We ran PET-MAD-S 1.6 (machine-learned potential) on WVB4 (space group Pmmm) (+1% uniaxial strain parallel to [100]) and found that its volume is 8.3 Å³/atom.